- the gas-phase reaction YCl2(NMe2) → YCl2 + NMe2: CCSD(T)//PBE0-D3(BJ) (remark: not checked against measurements) bond dissociation enthalpy at 298 K 374.0 kJ/mol